Relaxed structures from a DFT study of these cases:
- a regular Si-Si bond with added H and NH2 near the interface of nitrided SiO2 on Si(001)
- a regular Si-Si bond near the interface of nitrided SiO2 on Si(001)

They can include metastable forms and reference structures, such as a clean host or a free molecule. Learned potentials proposed many of the starting structures, and made any amorphous part.

A periodic cell (H8N10O79Si169, charge -2), relaxed in r2SCAN:
266
Lattice="12.1738 0 0 0 12.1738 0 0.1774 0.0424 29.7856" pbc="T T T"
O 0.755 5.762 0.128
O 4.859 9.854 0.149
O 7.216 2.595 0.266
Si 1.613 0.286 0.378
Si 10.701 11.72 0.352
Si 8.764 3.048 0.56
O 1.307 3.382 0.602
Si 4.04 5.38 0.55
Si 10.777 7.869 0.596
Si 6.357 10.36 0.618
Si 5.79 1.918 0.668
Si 8.501 7.001 0.736
Si 3.423 9.28 0.733
Si 0.07 6.329 1.564
Si 9.79 1.263 1.736
Si 1.415 2.207 1.746
Si 10.942 9.865 1.802
Si 4.864 3.666 1.904
Si 8.617 4.966 1.88
Si 3.763 7.288 1.871
Si 7.348 8.642 1.905
Si 6.11 0.039 1.996
Si 2.42 10.936 1.972
Si 11.647 1.853 3.09
Si 10.559 5.457 3.09
Si 1.838 6.753 3.114
Si 8.028 0.622 3.214
Si 3.078 2.979 3.241
Si 6.747 4.329 3.196
Si 5.557 7.921 3.242
Si 9.17 9.278 3.241
Si 0.589 10.304 3.239
Si 4.244 11.646 3.296
Si 9.849 7.326 4.448
Si 0.033 0.036 4.512
Si 7.383 2.479 4.531
Si 11.046 3.658 4.516
Si 2.438 4.889 4.477
Si 6.149 6.112 4.608
Si 1.248 8.504 4.575
Si 4.896 9.763 4.566
Si 3.7 1.257 4.679
Si 8.576 11.027 4.655
Si 1.835 0.631 5.939
Si 5.573 1.871 5.945
Si 9.206 3.092 5.892
Si 0.662 4.283 5.9
Si 4.273 5.496 5.884
Si 8.019 6.733 5.881
Si 11.596 7.923 5.911
Si 3.079 9.139 5.923
Si 6.719 10.387 5.938
Si 10.425 11.623 5.953
Si 7.362 8.543 7.248
Si 6.137 0.034 7.296
Si 9.798 1.277 7.279
Si 1.26 2.476 7.285
Si 4.92 3.699 7.273
Si 8.591 4.913 7.253
Si 12.213 6.105 7.264
Si 3.692 7.312 7.271
Si 11.012 9.761 7.271
Si 2.469 10.972 7.276
Si 7.978 0.64 8.628
Si 11.613 1.881 8.65
Si 3.096 3.076 8.638
Si 6.751 4.323 8.617
Si 10.401 5.521 8.633
Si 1.86 6.715 8.635
Si 5.534 7.932 8.61
Si 9.176 9.161 8.62
Si 0.662 10.363 8.639
Si 4.295 11.59 8.634
Si 12.226 0.027 9.977
Si 3.679 1.239 9.991
Si 7.362 2.477 9.964
Si 11.019 3.714 10
Si 2.495 4.907 10.007
Si 6.142 6.14 10.012
Si 9.778 7.342 10.002
Si 1.264 8.542 10.001
Si 4.91 9.752 9.985
Si 8.572 10.982 9.993
Si 5.528 1.857 11.298
Si 9.181 3.109 11.322
Si 6.736 10.372 11.342
Si 10.41 11.587 11.333
Si 1.859 0.619 11.365
Si 0.675 4.285 11.368
Si 4.312 5.56 11.378
Si 7.96 6.741 11.389
Si 11.602 7.963 11.354
Si 3.093 9.137 11.361
Si 9.829 1.277 12.625
Si 4.955 3.691 12.637
Si 6.099 0.033 12.66
Si 1.28 2.445 12.742
Si 8.564 4.893 12.727
Si 12.244 6.14 12.683
Si 7.341 8.573 12.742
Si 10.988 9.783 12.738
Si 2.449 10.94 12.716
Si 3.71 7.37 12.805
Si 7.974 0.709 13.902
Si 3.185 3.052 14.012
Si 10.441 5.509 14.019
Si 4.27 11.565 14.046
Si 11.608 1.811 14.087
Si 6.711 4.272 14.074
Si 1.835 6.724 14.127
Si 9.157 9.216 14.108
Si 0.652 10.296 14.129
Si 5.558 7.992 14.181
Si 8.502 11.158 15.344
Si 3.754 1.234 15.387
Si 7.36 2.426 15.373
Si 11.053 3.713 15.397
Si 2.544 4.843 15.359
Si 9.777 7.301 15.358
Si 6.139 6.067 15.475
Si 12.24 12.117 15.463
Si 1.186 8.494 15.583
Si 4.943 9.886 15.553
H 8.6 4.851 16.431
Si 5.745 1.291 16.649
Si 9.083 3.386 16.632
Si 1.846 0.898 16.707
Si 0.874 3.888 16.659
Si 4.171 5.831 16.729
Si 7.933 6.906 16.707
Si 6.584 11.22 16.725
Si 10.244 11.915 16.72
Si 3.178 8.89 16.797
Si 11.386 8.019 16.878
O 7.267 8.457 17.018
H 10.83 9.394 16.958
H 11.187 1.836 17.089
O 3.689 7.358 17.073
O 1.286 2.377 17.229
N 10.255 1.468 17.251
H 5.548 1.843 18.018
O 0.716 4.857 17.967
O 2.272 12.165 18.02
O 4.227 5.165 18.233
H 10.162 1.468 18.259
O 8.834 3.47 18.282
N 9.926 11.141 18.274
N 3.003 9.498 18.447
O 0.403 10.426 18.433
N 7.144 10.768 18.392
Si 7.029 9.048 18.515
Si 1.942 10.794 18.824
Si 8.382 6.617 19.001
O 5.55 8.673 19.027
Si 8.454 11.606 19.107
O 8.255 1.078 19.245
Si 11.17 7.404 19.249
Si 11.185 10.484 19.259
O 8.093 8.207 19.437
Si 0.823 5.172 19.542
O 7.137 5.728 19.529
Si 8.304 2.686 19.579
Si 4.053 8.722 19.601
Si 3.785 5.585 19.74
N 9.925 6.151 19.68
O 0.404 6.734 19.756
O 3.66 7.186 19.965
O 6.822 3.183 20.057
O 2.326 4.942 20.087
N 10.963 8.943 20.1
O 11.859 4.279 20.284
O 1.966 11.043 20.424
O 11.296 11.657 20.406
Si 6.509 4.695 20.587
Si 10.342 4.747 20.701
O 4.916 4.933 20.71
O 8.711 11.148 20.65
N 9.372 3.245 20.844
O 4.045 9.613 20.969
Si 10.056 11.628 21.453
Si 2.921 10.572 21.637
Si 10.735 8.952 21.827
O 7.327 5.007 21.957
O 9.825 0.848 22.147
O 10.484 5.297 22.245
O 9.437 8.12 22.301
O 3.485 11.935 22.299
Si 9.316 2.358 22.354
O 10.461 10.44 22.444
O 12.047 8.438 22.631
O 2.164 9.706 22.761
O 5.847 0.495 23.099
O 7.853 2.219 23.077
O 10.399 2.97 23.37
Si 7.035 5.643 23.41
Si 10.989 4.461 23.541
O 5.439 5.515 23.486
Si 4.306 0.307 23.565
O 0.425 4.424 23.605
O 7.403 7.212 23.577
Si 0.962 9.099 23.633
Si 8.73 8.134 23.769
Si 6.983 1.209 24.017
O 2.892 5.239 24.012
O 3.851 1.763 24.154
O 8.397 9.629 24.324
O 7.91 0.046 24.593
O 7.787 4.773 24.551
O 1.468 7.917 24.61
O 0.377 10.272 24.566
Si 1.568 4.633 24.718
Si 4.363 5.423 24.655
H 9.622 7.485 24.721
O 4.144 11.382 24.742
O 10.371 5.02 24.921
O 10.293 11.44 25.079
Si 8.742 10.977 25.174
O 6.173 1.942 25.254
Si 4.615 2.446 25.448
O 1.88 3.287 25.544
O 4.654 4.069 25.497
O 4.511 6.781 25.518
Si 8.973 4.626 25.655
Si 11.669 10.918 25.744
O 1.079 5.647 25.852
O 5.36 9.383 25.89
Si 0.908 7.224 25.964
O 11.511 7.46 26.204
Si 4.353 10.642 26.151
O 9.043 3.124 26.252
Si 5.268 7.858 26.472
O 0.361 12.056 26.484
O 2.975 9.984 26.713
O 8.383 10.743 26.725
O 6.749 7.351 26.784
N 3.759 2.033 26.898
O 8.717 5.64 26.863
O 11.259 9.883 26.905
Si 2.282 2.931 27.081
O 1.712 7.753 27.244
O 9.223 8.184 27.239
O 4.848 11.743 27.244
Si 10.819 8.4 27.322
O 10.788 1.471 27.453
Si 8.152 7.004 27.494
Si 9.388 2.25 27.589
O 1.134 2.029 27.725
Si 2.87 8.728 27.749
Si 12.237 0.839 27.768
N 8.225 1.033 27.846
H 7.26 1.339 27.843
O 4.306 7.955 27.773
O 2.342 4.253 28.034
Si 4.203 0.838 28.055
Si 8.445 11.538 28.14
O 9.542 3.3 28.827
O 11.36 8.077 28.787
O 9.868 11.326 28.901
O 2.934 0.401 28.956
O 5.343 1.479 29.004
O 7.289 10.841 29.024
O 7.929 6.804 29.061
H 5.116 5.612 29.164
O 2.559 9.188 29.245
N 0.209 0.105 29.34
Si 2.1 4.698 29.604

A periodic cell (H8N10O79Si169, charge -1, net moment 1 μB), relaxed in r2SCAN:
266
Lattice="12.1738 0 0 0 12.1738 0 0.1774 0.0424 29.7856" pbc="T T T"
O 0.752 5.765 0.131
O 4.859 9.851 0.161
O 7.215 2.593 0.284
Si 10.698 11.72 0.347
Si 1.611 0.286 0.376
Si 4.038 5.383 0.55
Si 8.764 3.048 0.557
O 1.3 3.395 0.62
Si 10.774 7.874 0.598
Si 6.357 10.362 0.616
Si 5.786 1.915 0.666
Si 8.496 6.998 0.733
Si 3.418 9.279 0.731
Si 0.074 6.334 1.563
Si 9.791 1.263 1.736
Si 1.414 2.209 1.747
Si 10.943 9.87 1.807
Si 4.86 3.666 1.901
Si 8.616 4.965 1.882
Si 3.761 7.289 1.874
Si 7.348 8.643 1.905
Si 6.107 0.038 2
Si 2.419 10.936 1.971
Si 11.646 1.85 3.094
Si 10.561 5.449 3.089
Si 1.839 6.755 3.119
Si 8.028 0.621 3.215
Si 3.08 2.978 3.244
Si 6.744 4.328 3.196
Si 5.558 7.921 3.243
Si 9.167 9.282 3.243
Si 0.592 10.304 3.244
Si 4.242 11.646 3.298
Si 9.854 7.327 4.444
Si 0.035 0.034 4.52
Si 7.382 2.479 4.53
Si 11.052 3.655 4.518
Si 2.436 4.888 4.481
Si 6.15 6.11 4.603
Si 1.25 8.506 4.58
Si 4.897 9.763 4.566
Si 3.703 1.256 4.682
Si 8.577 11.03 4.656
Si 1.837 0.631 5.942
Si 5.575 1.87 5.945
Si 9.208 3.088 5.889
Si 0.663 4.283 5.905
Si 4.273 5.495 5.882
Si 8.025 6.73 5.873
Si 11.598 7.923 5.912
Si 3.083 9.139 5.923
Si 6.721 10.387 5.936
Si 10.427 11.622 5.954
Si 7.37 8.542 7.247
Si 6.139 0.033 7.299
Si 9.802 1.276 7.28
Si 1.262 2.476 7.287
Si 4.921 3.698 7.273
Si 8.597 4.912 7.255
Si 12.215 6.106 7.267
Si 3.693 7.311 7.272
Si 11.015 9.761 7.274
Si 2.473 10.971 7.275
Si 7.982 0.638 8.63
Si 3.098 3.075 8.638
Si 6.753 4.322 8.618
Si 10.404 5.52 8.636
Si 1.863 6.715 8.635
Si 5.538 7.93 8.608
Si 9.179 9.161 8.624
Si 0.667 10.361 8.639
Si 4.298 11.589 8.634
Si 11.615 1.879 8.651
Si 12.23 0.026 9.976
Si 3.682 1.238 9.99
Si 7.366 2.476 9.961
Si 11.022 3.712 10.001
Si 2.497 4.906 10.007
Si 6.146 6.139 10.01
Si 9.781 7.341 10.002
Si 1.267 8.541 10.001
Si 4.916 9.75 9.981
Si 8.576 10.981 9.994
Si 5.53 1.857 11.295
Si 9.184 3.108 11.322
Si 6.737 10.37 11.341
Si 10.416 11.586 11.333
Si 1.863 0.618 11.364
Si 0.68 4.284 11.37
Si 4.313 5.559 11.377
Si 7.963 6.741 11.389
Si 11.605 7.962 11.354
Si 3.098 9.134 11.359
Si 9.832 1.276 12.625
Si 4.957 3.691 12.637
Si 6.102 0.035 12.66
Si 1.283 2.443 12.739
Si 8.566 4.892 12.729
Si 12.246 6.139 12.683
Si 7.344 8.573 12.746
Si 10.989 9.78 12.737
Si 2.453 10.939 12.714
Si 3.714 7.371 12.805
Si 7.978 0.706 13.9
Si 3.186 3.053 14.008
Si 10.442 5.508 14.018
Si 4.274 11.566 14.041
Si 11.61 1.811 14.083
Si 6.714 4.272 14.074
Si 1.839 6.727 14.123
Si 9.161 9.211 14.11
Si 0.653 10.296 14.122
Si 5.559 7.993 14.184
Si 8.505 11.155 15.341
Si 3.757 1.235 15.385
Si 7.364 2.423 15.368
Si 11.052 3.711 15.394
Si 2.546 4.843 15.355
Si 9.779 7.298 15.36
Si 6.143 6.068 15.475
Si 12.238 12.116 15.459
Si 1.186 8.495 15.582
Si 4.946 9.886 15.551
H 8.602 4.847 16.423
Si 5.747 1.292 16.647
Si 9.085 3.382 16.631
Si 1.847 0.895 16.705
Si 0.874 3.891 16.656
Si 4.173 5.829 16.728
Si 7.936 6.906 16.71
Si 6.588 11.218 16.723
Si 10.244 11.912 16.721
Si 3.177 8.891 16.799
Si 11.386 8.022 16.879
H 10.833 9.399 16.936
O 7.268 8.457 17.014
H 11.185 1.833 17.092
O 3.691 7.358 17.055
N 10.25 1.468 17.245
O 1.285 2.376 17.213
H 5.552 1.848 18.014
O 0.719 4.86 17.96
O 2.274 12.158 18.011
O 4.225 5.166 18.23
H 10.148 1.468 18.252
O 8.832 3.468 18.278
N 9.926 11.139 18.271
N 3.001 9.495 18.445
O 0.4 10.426 18.431
N 7.144 10.769 18.386
Si 7.028 9.047 18.513
Si 1.939 10.791 18.825
Si 8.381 6.618 19.005
O 5.546 8.675 19.017
Si 8.454 11.607 19.107
O 8.255 1.078 19.237
Si 11.168 7.406 19.253
Si 11.185 10.485 19.262
O 8.091 8.208 19.434
Si 0.822 5.173 19.539
O 7.136 5.727 19.526
Si 8.302 2.687 19.579
Si 4.053 8.722 19.602
Si 3.784 5.583 19.74
N 9.925 6.154 19.678
O 0.404 6.735 19.749
O 3.659 7.186 19.957
O 6.821 3.183 20.053
O 2.325 4.94 20.081
N 10.962 8.944 20.101
O 11.857 4.278 20.273
O 1.966 11.042 20.422
O 11.293 11.659 20.404
Si 6.509 4.694 20.587
O 8.71 11.146 20.647
Si 10.342 4.746 20.7
O 4.915 4.933 20.707
N 9.371 3.246 20.842
O 4.044 9.613 20.967
Si 10.053 11.63 21.454
Si 2.92 10.572 21.639
Si 10.733 8.953 21.831
O 7.326 5.01 21.956
O 9.817 0.849 22.145
O 10.488 5.297 22.241
O 9.433 8.121 22.301
O 3.483 11.934 22.3
Si 9.311 2.36 22.354
O 10.459 10.443 22.444
O 12.045 8.439 22.632
O 2.163 9.705 22.761
O 5.845 0.494 23.102
O 7.848 2.223 23.076
O 10.395 2.972 23.369
Si 7.032 5.643 23.41
Si 10.989 4.461 23.539
O 5.436 5.512 23.488
Si 4.303 0.308 23.566
O 0.424 4.422 23.606
O 7.399 7.213 23.578
Si 0.961 9.099 23.635
Si 8.725 8.136 23.769
Si 6.98 1.211 24.017
O 2.889 5.238 24.016
O 3.849 1.764 24.157
O 8.393 9.632 24.323
O 7.912 0.052 24.595
O 7.785 4.774 24.552
O 1.463 7.917 24.613
O 0.377 10.273 24.568
Si 1.565 4.631 24.72
Si 4.361 5.422 24.657
H 9.617 7.489 24.723
O 4.139 11.384 24.745
O 10.371 5.023 24.918
O 10.292 11.438 25.084
Si 8.739 10.979 25.172
O 6.173 1.942 25.258
Si 4.615 2.447 25.448
O 1.874 3.285 25.549
O 4.651 4.069 25.502
O 4.51 6.78 25.521
Si 8.973 4.629 25.652
Si 11.669 10.917 25.745
O 1.076 5.645 25.855
O 5.355 9.382 25.892
Si 0.904 7.221 25.966
O 11.507 7.456 26.213
Si 4.348 10.641 26.15
O 9.045 3.128 26.252
Si 5.265 7.858 26.473
O 0.36 12.057 26.487
O 2.97 9.985 26.716
O 8.377 10.745 26.724
O 6.746 7.354 26.791
N 3.758 2.032 26.901
O 8.719 5.643 26.861
O 11.264 9.884 26.912
Si 2.281 2.93 27.082
O 1.707 7.751 27.248
O 4.845 11.739 27.249
O 9.221 8.189 27.251
Si 10.818 8.403 27.324
O 10.789 1.474 27.465
Si 8.151 7.005 27.492
Si 9.388 2.254 27.586
O 1.138 2.027 27.737
Si 2.867 8.727 27.747
Si 12.238 0.84 27.768
N 8.225 1.037 27.849
H 7.259 1.338 27.815
O 4.303 7.956 27.776
O 2.34 4.25 28.041
Si 4.202 0.837 28.054
Si 8.442 11.541 28.136
O 9.538 3.304 28.828
O 11.356 8.081 28.795
O 9.862 11.325 28.905
O 2.937 0.403 28.965
O 5.343 1.476 29.006
O 7.287 10.847 29.027
O 7.93 6.797 29.062
H 5.118 5.619 29.168
O 2.556 9.186 29.247
N 0.208 0.104 29.344
Si 2.097 4.7 29.605

A periodic cell (H8N10O79Si169, charge +1, net moment 1 μB), relaxed in r2SCAN:
266
Lattice="12.1738 0 0 0 12.1738 0 0.1774 0.0424 29.7856" pbc="T T T"
O 0.747 5.756 0.133
O 4.858 9.841 0.177
O 7.216 2.576 0.312
Si 10.696 11.716 0.331
Si 1.61 0.273 0.362
Si 8.763 3.04 0.545
Si 4.034 5.376 0.539
O 1.296 3.396 0.635
Si 10.773 7.874 0.591
Si 6.357 10.359 0.604
Si 5.779 1.902 0.654
Si 8.49 6.989 0.72
Si 3.41 9.269 0.717
Si 0.079 6.333 1.555
Si 9.795 1.256 1.738
Si 1.414 2.202 1.746
Si 10.94 9.869 1.812
Si 4.857 3.662 1.897
Si 8.613 4.957 1.885
Si 3.757 7.279 1.875
Si 7.349 8.636 1.902
Si 6.101 0.03 2.007
Si 2.416 10.928 1.97
Si 11.646 1.837 3.097
Si 10.561 5.433 3.083
Si 1.838 6.751 3.12
Si 8.027 0.612 3.209
Si 3.085 2.967 3.243
Si 6.74 4.316 3.189
Si 5.556 7.914 3.236
Si 9.162 9.281 3.241
Si 0.591 10.3 3.243
Si 4.238 11.635 3.297
Si 9.857 7.319 4.443
Si 0.035 0.025 4.533
Si 7.379 2.471 4.533
Si 11.059 3.645 4.521
Si 2.432 4.881 4.486
Si 6.151 6.099 4.597
Si 1.252 8.501 4.585
Si 4.899 9.753 4.571
Si 3.701 1.247 4.686
Si 8.576 11.025 4.659
Si 1.838 0.624 5.947
Si 5.577 1.856 5.944
Si 9.21 3.075 5.883
Si 0.664 4.274 5.909
Si 4.273 5.487 5.876
Si 8.027 6.717 5.862
Si 11.598 7.918 5.913
Si 3.083 9.133 5.923
Si 6.722 10.381 5.936
Si 10.427 11.611 5.955
Si 7.379 8.532 7.247
Si 6.14 0.023 7.308
Si 9.804 1.266 7.285
Si 1.263 2.467 7.294
Si 4.919 3.687 7.273
Si 8.601 4.901 7.258
Si 0.043 6.1 7.272
Si 3.693 7.301 7.274
Si 11.017 9.753 7.283
Si 2.476 10.963 7.278
Si 7.984 0.629 8.634
Si 3.099 3.067 8.639
Si 6.754 4.312 8.617
Si 10.406 5.511 8.64
Si 1.865 6.706 8.636
Si 5.542 7.919 8.605
Si 9.18 9.152 8.63
Si 0.67 10.352 8.64
Si 4.299 11.58 8.637
Si 11.617 1.869 8.653
Si 0.059 0.016 9.978
Si 3.683 1.228 9.989
Si 7.367 2.466 9.96
Si 11.025 3.702 10.002
Si 2.5 4.897 10.008
Si 6.149 6.129 10.007
Si 9.782 7.332 10.005
Si 1.27 8.533 10.003
Si 4.92 9.741 9.978
Si 8.578 10.972 9.997
Si 5.531 1.848 11.293
Si 9.186 3.101 11.321
Si 6.737 10.36 11.34
Si 10.421 11.576 11.333
Si 1.867 0.609 11.364
Si 0.684 4.275 11.371
Si 4.314 5.55 11.375
Si 7.964 6.733 11.388
Si 11.607 7.953 11.355
Si 3.101 9.123 11.358
Si 9.835 1.266 12.624
Si 4.96 3.682 12.635
Si 6.103 0.026 12.659
Si 1.285 2.432 12.735
Si 8.568 4.884 12.728
Si 12.248 6.129 12.682
Si 7.346 8.566 12.748
Si 10.991 9.77 12.738
Si 2.457 10.93 12.71
Si 3.718 7.364 12.803
Si 7.98 0.696 13.897
Si 3.189 3.044 14.003
Si 10.443 5.5 14.019
Si 4.276 11.559 14.037
Si 11.615 1.802 14.078
Si 6.718 4.264 14.074
Si 1.841 6.721 14.121
Si 9.162 9.201 14.113
Si 0.655 10.287 14.118
Si 5.559 7.986 14.187
Si 2.549 4.835 15.345
Si 8.508 11.145 15.338
Si 3.762 1.228 15.382
Si 7.369 2.412 15.361
Si 11.055 3.699 15.387
Si 9.782 7.289 15.359
Si 6.15 6.061 15.47
Si 4.95 9.881 15.549
Si 12.237 12.107 15.456
Si 1.183 8.488 15.58
H 8.611 4.83 16.405
Si 5.752 1.286 16.645
Si 9.092 3.366 16.631
Si 1.849 0.883 16.703
Si 0.879 3.884 16.655
Si 4.175 5.821 16.728
Si 7.937 6.904 16.715
Si 6.592 11.211 16.723
Si 10.245 11.905 16.724
Si 3.176 8.885 16.8
Si 11.386 8.018 16.882
H 10.834 9.398 16.905
O 3.693 7.352 17.024
O 7.267 8.452 17.005
H 11.191 1.821 17.11
N 10.248 1.465 17.237
O 1.286 2.366 17.194
O 0.722 4.857 17.948
H 5.557 1.853 18.006
O 2.276 12.141 17.998
H 10.124 1.461 18.243
O 4.221 5.158 18.222
O 8.826 3.459 18.269
N 9.924 11.13 18.264
N 2.997 9.483 18.439
O 0.394 10.419 18.422
N 7.144 10.763 18.377
Si 7.023 9.041 18.51
Si 1.934 10.78 18.824
Si 8.378 6.612 19.013
O 5.539 8.671 19
Si 8.452 11.602 19.106
O 8.255 1.073 19.222
Si 11.166 7.402 19.261
Si 11.183 10.479 19.264
O 8.088 8.203 19.428
Si 0.821 5.166 19.533
O 7.132 5.718 19.518
Si 8.299 2.68 19.577
Si 4.051 8.714 19.603
Si 3.781 5.574 19.739
N 9.924 6.149 19.672
O 0.405 6.729 19.737
O 3.657 7.177 19.944
O 6.816 3.176 20.045
O 2.323 4.929 20.071
N 10.959 8.938 20.1
O 11.852 4.269 20.254
O 1.961 11.031 20.418
O 11.288 11.657 20.399
Si 6.506 4.686 20.585
O 8.71 11.14 20.642
Si 10.341 4.736 20.695
O 4.913 4.924 20.7
N 9.367 3.24 20.835
O 4.04 9.606 20.962
Si 10.051 11.627 21.453
Si 2.917 10.565 21.639
Si 10.729 8.948 21.834
O 7.324 5.006 21.951
O 9.81 0.845 22.141
O 10.492 5.293 22.231
O 9.428 8.116 22.298
O 3.48 11.928 22.295
Si 9.305 2.356 22.352
O 10.458 10.439 22.442
O 12.042 8.43 22.63
O 2.16 9.698 22.76
O 5.842 0.488 23.101
O 7.841 2.221 23.072
O 10.387 2.971 23.367
Si 7.026 5.639 23.406
Si 10.988 4.457 23.532
O 5.431 5.501 23.486
Si 4.298 0.305 23.56
O 0.422 4.413 23.601
O 7.39 7.208 23.574
Si 0.959 9.088 23.632
Si 8.716 8.131 23.764
Si 6.976 1.207 24.012
O 2.885 5.229 24.019
O 3.846 1.76 24.153
O 8.384 9.629 24.317
O 7.781 4.772 24.549
O 7.912 0.054 24.597
O 1.462 7.905 24.612
O 0.374 10.256 24.573
Si 1.559 4.622 24.717
Si 4.357 5.413 24.656
H 9.605 7.489 24.725
O 4.132 11.384 24.744
O 10.371 5.027 24.909
O 10.288 11.429 25.09
Si 8.733 10.973 25.164
O 6.172 1.935 25.259
Si 4.615 2.442 25.44
O 4.644 4.063 25.508
O 4.508 6.769 25.526
O 1.862 3.274 25.55
Si 8.974 4.631 25.639
Si 11.666 10.906 25.742
O 1.068 5.632 25.858
O 5.349 9.375 25.888
Si 0.901 7.209 25.962
Si 4.343 10.633 26.141
O 9.05 3.129 26.245
O 11.505 7.451 26.218
Si 5.262 7.851 26.469
O 0.357 12.05 26.485
O 2.964 9.98 26.715
O 8.366 10.737 26.72
O 6.744 7.353 26.798
N 3.757 2.023 26.899
O 8.723 5.639 26.859
O 11.263 9.885 26.925
Si 2.28 2.918 27.074
O 1.703 7.737 27.249
O 9.221 8.186 27.274
Si 10.818 8.4 27.322
O 4.843 11.724 27.252
O 10.792 1.475 27.483
Si 8.15 6.998 27.485
Si 9.389 2.254 27.572
H 7.261 1.325 27.706
Si 2.863 8.717 27.735
Si 12.24 0.836 27.757
N 8.224 1.039 27.838
O 1.147 2.015 27.754
O 4.302 7.953 27.778
Si 4.2 0.826 28.041
O 2.337 4.237 28.043
Si 8.435 11.542 28.119
O 9.531 3.301 28.825
O 11.36 8.081 28.8
O 9.849 11.329 28.909
O 2.943 0.39 28.972
O 5.336 1.464 29.006
O 7.284 10.852 29.027
O 7.928 6.778 29.06
H 5.127 5.62 29.171
O 2.551 9.176 29.243
N 0.208 0.094 29.346
Si 2.091 4.69 29.595
